First-principles data

crystal	symmetry	theory	theoretical VBM–CBM gap [eV]
SrCuTeF	P4/nmm	DFT-HSE06	2.5